Ir (Fm-3m), free-standing 3.11 nm thick (111) film, 14 atomic layers, with 7.8 H atoms/nm² adsorbed in an ordered layer on the top face, 300 K, current along [1-21] | PBEsol on rescaled r2SCAN geometries (remark: not checked against measurements) | ballistic conductance per width (Fermi level shifted by -0.2 eV): 59.9 G₀/nm | ballistic conductance per width (Fermi level shifted by -0.1 eV): 59.9 G₀/nm | ballistic conductance per width (Fermi level shifted by +0.1 eV): 61.2 G₀/nm | ballistic conductance per width (Fermi level shifted by +0.2 eV): 60.7 G₀/nm